Computed values

Ga2Al2Sb3As in #160, +1% biaxial strain in (11-20), no Poisson relaxation; PBE; E_strain: 2.022 meV/atom; direction-averaged in-plane stress σip (positive for tension): 1.159 GPa
PbF2 in Fm-3m; PBEsol; calculated band gap: 4.19 eV; vs measured: band gap 5.0 eV (cubic)
thortveitite-type cadmium pyroarsenate in #12; HSE06@PBE; calculated smallest valence-to-conduction band gap at the same k-point: 3.625 eV
ordered Hf0.2Ti0.8N in #166; PET-OMAD-S (machine-learned potential); V/N: 9.7 Å³/atom
BaSrZr2O6 in P4/mmm, -0.75% biaxial strain in the (001) plane; HSE06@PBE; calculated smallest valence-to-conduction band gap at the same k-point: 5.423 eV
Na2Al2SiPb in #99; PBE; E_form: -0.04 eV per atom
PrN (praseodymium mononitride) in #225, (001) plane strained biaxially by +0.5%; r2SCAN; magnetic moment: 0.98 Bohr magnetons per atom
cubic boron nitride; PBEsol; average electron effective mass: 0.38 m₀